DFT results

| Compound | Space group | System | experiment | Method | Remark | Result |
|---|---|---|---|---|---|---|
| BaThO3 | R3c | - | - | HSE06 hybrid DFT | - | calculated band gap 5.30 eV |
| NdGd3Ge4O14 | No. 166 | (21-31) face | - | r2SCAN meta-GGA | may be polar | surface energy 1.36 J/m² |
| GaLuCs$_2$O$_4$ | No. 186 | - | - | r²SCANh | - | calculated band gap 3.89 eV |
| AlBS3 | Cc | - | - | r2SCAN meta-GGA | - | calculated least direct gap 2.45 eV |
| NbSn$_2$Pb$_4$AsO$_{13}$ | No. 5 | - | - | r²SCANh | - | magnetic moment 0.00 μB per atom |
| NiV$_4$B$_4$ | No. 71 | - | - | r2SCAN meta-GGA | the magnetic order is undecided | largest atomic moment 0.25 μB; magnetisation 0.00 T; size of the spin polarisation at Fermi level 0.00 %; lead of parallel spins over the best other order -1 meV per magnetic atom |
| BeSiAs2 | P-4m2 | - | - | r2SCAN meta-GGA | - | electronic permittivity by r2SCAN 9.83 |
| β-Ge3N4 | P63/m | - | Ge3N4 (phase not stated): formation enthalpy -65.3 kJ/mol (298 K) | HSE06 hybrid DFT | - | formation energy -0.09 eV per atom |
| OsMoB$_3$ | No. 186 | - | - | r2SCAN meta-GGA | - | volume 9.8 Å³ per atom |
| La2MgHfO6 | P21/c | - | - | HSE06 hybrid DFT | - | volume 13.1 Å³ per atom |
| ordered Ge$_{2.5}$Si$_{3.5}$As | No. 156 | temperature: 300 | - | Boltzmann equation in PET-MAD, on a structure that the potential relaxed and DFT didn't | - | share of the lattice thermal conductivity that is tunnelling between modes at 300 K by the Boltzmann equation in a learned potential 0.28 %; share of the heat-carrying phonons' scattering that is by four-phonon collisions at 300 K by the Boltzmann equation in a learned potential 9.8 %; free path beyond which half of the heat is carried at 300 K by the Boltzmann equation in a learned potential 276.6 nm; lattice thermal conductivity along a at 300 K by the Boltzmann equation in a learned potential 67.09 W/(m K); lattice thermal conductivity along b at 300 K by the Boltzmann equation in a learned potential 67.09 W/(m K); lattice thermal conductivity along c at 300 K by the Boltzmann equation in a learned potential 5.52 W/(m K) |
| RhSm$_2$Ca$_5$ | No. 12 | - | - | DFT (PBEsol) | - | shear modulus 11 GPa; Young's modulus 29 GPa |